Simulation summary

compound; space group; system; observed; functional; remark; result
NdZn3Pb; I4mm; -; -; PBEsol; 4f moments left out; magnetic moment per atom 0.0 μB/atom
B5C2; C2; -; -; r²SCAN+rVV10; -; volume 7 Å³/atom
chalcopyrite GaAlN2; -; -; -; r²SCAN+rVV10; -; "modulus of elasticity in shear 121 GPa; E 304 GPa"
Cs2CuVTe4; Pca21; -; -; r²SCAN; -; volume 40 Å³/atom
SrInSn4; Immm; -; -; r²SCAN; -; "r.m.s. velocity on the Fermi surface 8.71 10⁵ m/s; plasma frequency for light polarized along a 5.22 eV; b-axis plasma energy ħω_p 3.28 eV; ħω_p,c 5.68 eV"
Mn2TiO6; P42/mnm; temperature: 300; -; Boltzmann equation in r²SCAN; -; "average frequency-normalised phonon linewidth at 300 K (Boltzmann transport, r2SCAN) 1.54 %; coherence fraction κ_C/(κ_P + κ_C) at 300 K from r2SCAN BTE calculations 3.92 %"
Nb3W(111) slab; Pmma; -; -; r²SCAN; -; E_vac − E_F 4.1 eV
Na4Fe3NiAs4; P-42m; -; -; r²SCAN; -; "highest magnetic moment on any atom 3.05 μ_B; μ_0M 0.00 T; energy by which FM order is favored over the best competing order -206 meV per magnetic atom"
LiAgInAlSe4; I-4; -; -; HSE06+D3; -; ΔH_f -0.9 eV atom⁻¹
GaAs; Pnnm; -; GaAs (F-43m): formation enthalpy = -71 kJ/mol (298 K); r²SCAN+rVV10; -; ΔH_f -0.3 eV atom⁻¹
CdMn3In8O16; P-4m2; -; -; r²SCAN+U; -; "modulus of elasticity in shear 53 GPa; E 142 GPa"
α-AlF3; R-3c; temperature: 300; AlF3 (phase not stated): thermal conductivity = 0.31 W/(m K) (cross-plane, 0.194-0.544 um film on sapphire); r²SCAN; -; r2SCAN BTE lattice thermal conductivity along c at 300 K 25.59 W m-1 K-1
Li6BP(PO4)2; Imm2; -; -; HSE06; -; theoretical minimum vertical gap between the valence and conduction bands 1.25 eV
NbTeS4; P21/c; -; -; vdW-DF3-opt2; -; volume 23 Å³/atom
Mg4AuGaSi; P4/mmm; -; -; r²SCAN; -; "second-largest principal plasma energy ħω_p as a fraction of the largest 1; integrated solar absorptance A_sol of an optically flat surface 37 %; luminous transmittance in daylight (10 nm film) 18 %; Q_LSP (−ε′/ε″) at 300 nm 1.13; reflectance R at λ = 300 nm 68 %; polarization contrast in reflectance at 300 nm 8 points"
MoOF3; Imm2; -; -; r²SCAN+U+rVV10; -; theoretical minimum vertical gap between the valence and conduction bands 1.89 eV
(NF3)(CF4); R3m; -; -; HSE06+D3; -; theoretical E_gap 9.3 eV
Ni2ZnAl; Fm-3m; -; -; r²SCAN; -; ΔH_f -0.5 eV atom⁻¹
BeGaBO4(101) slab; I212121; -; -; r²SCAN; may be polar; E_surf 2.3 J m-2
TiOF; P4/mmm; -; -; r²SCAN; -; ΔH_f -3.4 eV atom⁻¹
Al2BiAs; I-42d; -; -; r²SCAN; -; "modulus of elasticity in shear 34 GPa; E 86 GPa"
MgRu2RhIr2; P4mm; -; -; r²SCAN; -; "crystallographic density D_x 13.89 g/cc; formation energy with respect to competing phases 137 meV/atom; cohesive energy E_c 5.73 eV atom⁻¹; D(E_F) 0.84 per eV per atom"
Na2Cu3Se3; Cmcm; -; -; r²SCAN+rVV10, from the optical spectrum; -; free-carrier plasma energy 2.95 eV
MgZnS2(102) slab; I-42d; -; -; r²SCAN; -; E_vac − E_VBM 6.5 eV
Cs2ZnBr4; Pnma; -; -; r²SCAN+rVV10; -; ΔH_f -1.7 eV atom⁻¹
NaInCl2; Cm; -; -; r²SCAN+rVV10; -; "modulus of elasticity in shear 7 GPa; E 19 GPa"
Rb2BrCl5(011) slab; P21/m; -; -; r²SCAN+rVV10; -; E_surf 0.2 J m-2
Pt2Ag2Be; P63/mmc; -; -; r²SCAN; -; "modulus of elasticity in shear 46 GPa; E 126 GPa"
CdZnSiSe4; P222; carriers: holes, per-atom: 0.1; -; r²SCAN; -; "r2SCAN superconducting transition temperature at a doping of 0.1 holes per atom 0.4 K; r2SCAN-based critical temperature for superconductivity in anisotropic theory under p-type doping of 0.1 holes per atom 0.5 K; electron-phonon coupling strength calculated with r2SCAN at a hole concentration of 0.1 per atom 0.41; Allen–Dynes log-average phonon frequency (0.1 holes/atom, r2SCAN) 9.2 meV"
Ac2BiO2; Cmce; -; -; r²SCAN; -; "crystallographic density D_x 8.78 g/cc; formation energy with respect to competing phases -110 meV/atom; cohesive energy E_c 5.88 eV atom⁻¹"
Ba3Th3Cu6Sb8; R3; -; -; r²SCAN+rVV10; -; "modulus of elasticity in shear 45 GPa; E 111 GPa"
Hf2V2O9; Cmce; temperature: 300; -; HSE06; -; "lattice thermal conductivity along the most conductive direction at 300 K from the Boltzmann transport equation with HSE06 4.26 W m-1 K-1; HSE06-BTE average κ_lat at 300 K with no isotope scattering 3.77 W m-1 K-1; four-phonon scattering fraction for heat-carrying phonons at 300 K (BTE, HSE06) 10.4 %; phonon MFP at 50% of cumulative κ_L at 300 K from the HSE06 Boltzmann transport equation 23.7 nm; lattice thermal conductivity along the a axis at 300 K from the Boltzmann transport equation with HSE06 4.26 W m-1 K-1; phononic thermal conductivity κ_ph parallel to the crystallographic b axis at 300 K from the BTE at the HSE06 level 3.66 W m-1 K-1"